Calculated properties

We ran HSE06 on Fe₆Co₂N [I4/mmm] and found that its near-Fermi-level density of states (DOS, window half-width ≈ 0.2 eV) is 0.131 states/eV per atom, its spin polarization near E_F is 24.99 % and its highest spin magnetic moment among all atomic sites is 3.148 Bohr magnetons.